Computed values

With r2SCAN+U, we obtain for Co₃ZnF₈ (C222) a rms displacement at 298 K (Zn, a) of 0.122 Å, a rms displacement at 298 K (Zn, b) of 0.097 Å, a rms displacement at 298 K (Zn, c) of 0.084 Å, a rms displacement at 298 K (Co, a) of 0.107 Å, a rms displacement at 298 K (Co, b) of 0.100 Å and a rms displacement at 298 K (Co, c) of 0.084 Å.